Calculated properties

Formula & Space group & Method & K$_0$ [GPa] \\
\hline
Na$_2$BaHgSb$_2$ (sodium barium mercury antimonide) & Pmc2$_1$ & r²SCAN+rVV10 & 30 \\
SrMg2As2 & P-3m1 & DFT (r2SCAN) & 52 \\